First-principles data

When Al_Si–H_i in α-quartz silica (P3_221) (charge -1, spin 1/2, about C1 symmetry, nucleus: O with 2 Si at 1.61 to 1.62 Å, 2.45 Å from the atom with the most spin) is calculated with r2SCAN on HSE06 geometries (remark: this charge is never the stable one; in a test radical the isotropic part was over 25% off the all-electron value), the isotropic hyperfine interaction with the oxygen-17 nucleus is -14.3 MHz and the oxygen-17 anisotropic hyperfine constant b, defined by A∥ = a + 2b is -3.94 MHz.